Compound  Symmetry  Theory  Reflectance (λ = 450 nm) [%]  Reflectance (λ = 550 nm) [%]  Reflectance (λ = 633 nm) [%]  Reflectance (λ = 650 nm) [%]
tetragonal CaMg4Sn2  P42/mnm  r2SCAN meta-GGA  61  61  57  57
rhombohedral LaScSe2  R-3m  r2SCAN meta-GGA  10  25  47  52
Ca2Cu9Zn3  C222  r2SCAN meta-GGA  59  70  79  80
tetragonal LaCu2AlSn  P4/nmm  r2SCAN meta-GGA  47  46  48  49
NaCu3V4O12  Im-3  r2SCAN meta-GGA  28  31  32  33
Pt5AuZn6  Cmmm  r2SCAN meta-GGA  48  55  60  61
SrIr2Sb2  C2/m  r2SCAN meta-GGA  41  45  42  42
orthorhombic ScZn3  Cmcm  r2SCAN meta-GGA  53  59  59  59